Simulation summary

Crystal, System, Method, Remark, Result
otherwise clean Si₀.₅Ge₀.₅(001)-(2×1) strained to the Si lattice constant (−2.0%), "reaction Si2H5* → SiH(SiH3)* + H* (decomposition of an adsorbed fragment; the group's H moves to a surface Si atom that is three or more bonds from its site, and its Si atom bonds to a surface Si atom that is bonded to its site) at the two atoms of one dimer (Si-Si2H5 and Si-H), slab model with a 2.36 nm² lateral cell", HSE06-D3(BJ)//r2SCAN+rVV10, "r2SCAN+rVV10 missed its lab check on barriers; a lower path may exist; a spin crossing wasn't calculated; a state with two lone dangling bonds may have a lower, spin-polarized form; a structure isn't fully relaxed; one random arrangement of the alloy", reverse activation energy 0.89 eV
bare MgO(100), "etch step PF3(g) → F (on 2 Mg) + PF2 (on 2 Mg and 1 O), with the surface's Mg-O parted (PF3 breaking its P-F bond), 1.41 nm² cell", RPBE//r2SCAN+rVV10, not checked against measurements; the path starts from an adduct; the product is barely a minimum; the saddle covers only a later part of the step; the saddle covers only part of the step; the saddle may be that of another motion, reverse activation energy 0.01 eV
N3≡Ga• dangling bond near the SiO₂/Al₀.₂₅Ga₀.₇₅N polar-face interfaces, "0.6 Å into the Al0.25Ga0.75N from interface 1, the metal face, (0001), of Al0.25Ga0.75N against SiO2, total charge 0, reaction: among the atoms of Ga-Cl + H2O, a step that breaks Al-Cl and forms Al-O", hybrid DFT (HSE06), one path at one site in one model; a more direct path may be much lower; not checked against measurements, reverse activation energy 1.84 eV
amorphous HfO2 with 6.7 OH per nm², "reaction O-H* + Ta(NtBu)(NEt2)3 → O-Ta(NtBu)(NEt2)2* + HNEt2 (first ligand exchange), 1.19 nm² cell", r2SCAN+rVV10, this method missed its lab check on barriers; a barrierless path may exist; crowded by its periodic images; one patch of a glass that a learned potential made; other bonds change too, reverse activation barrier measured from the adsorbed final state 0.81 eV
pristine wurtzite ZnO(101̄0), "ligand transfer O* + SiF4 → O-SiF3* + F*, which hands F to a top Zn atom (originally bonded to 3 O), periodic surface cell, 1.34 nm² in area", rev-vdW-DF2//r2SCAN+rVV10, not checked against measurements; a higher saddle may lie on the way; the saddle covers only a later part of the step; the saddle covers only part of the step, reverse activation energy 0.03 eV
regular silicon-oxygen bond near the interface of amorphous Al₂O₃ on amorphous SiO₂, "0.4 Å into the amorphous Al2O3 from interface 1, total charge 0, reaction: Si-O + HF → Si-F + H-O", HISS, one path at one site in one model; an end point may not be fully relaxed; not checked against measurements, reverse activation energy 0.84 eV
"a C dangling bond (backed by three Si, a C adatom over a second-layer C) near the interface of nitrided SiO2 on the polar faces of 4H-SiC", "0.5 Å into the amorphous SiO2 from interface 1, the Si face, (0001), of 4H-SiC against nitrided SiO2, total charge +1, reaction: C-H → bare C + H in a nearby bond", DFT (r2SCAN), "one path at one site in one model; a route with other bond changes is lower; the bonds that change differ from those named; an end point may not be fully relaxed; more than one step, with one saddle converged; the path dips below its end; the same calculation in HSE06 missed its lab check", reverse activation energy 0.43 eV
hydroxylated rutile SnO₂(110) with 4.7 terminal OH and 4.7 bridging OH per nm², "reaction O-H* + O-SnMe(NMe2)2* → (O)2SnMe(NMe2)* + HNMe2 (later ligand exchange; following O-H* + SnMe(NMe2)3 → O-SnMe(NMe2)2* + HNMe2; the grafted Sn is bonded to one O and one OH of the surface), slab model with a 1.29 nm² lateral cell", HSE06-D3(BJ)//r2SCAN+rVV10, r2SCAN+rVV10 missed its lab check on barriers; other bonds change too; sensitive to the slab's thickness, "reverse activation barrier measured from the adsorbed final state 0.43 eV; max(Ej − Ei) over all states i and later states j of the reaction path, including the desorbed state 0.78 eV"